## In-Zn-O in the amorphous phase (In:Zn at. ratio 2:1), In atom (bonded to 6 O; 3.47 Å from the defect) at an O vacancy holding one H (charge +1; as H on metal; the missing O was bonded to 3 In and 1 Zn; nearest metals In at 2.3 Å, In at 2.4 Å, In at 2.4 Å, Zn at 2.7 Å and In at 2.9 Å)
LAK on r2SCAN geometries results
remark: such values missed their lab check, which had only other elements; a learned potential made the glass; the structure isn't a minimum in HSE06; includes a lasting rearrangement of the glass
C_Q (e²qQ/h) of ¹¹⁵In: -192 MHz